Computed values

Cu(111) slab, initially bare, with S surface coverage of 13.7 atoms per square nanometre, 0.66 nm² cell; r2SCAN+rVV10 (remark: a rebuilt layer, which a real surface needn't reach; from a provisional projection); average back-bond ICOHP to Cu before surface modification (bonds that stay intact, surface Cu that receives 1 added S): -0.83 eV; ICOHP_avg,after of retained Cu–Cu back bonds for surface Cu coordinated by 1 added S: -0.80 eV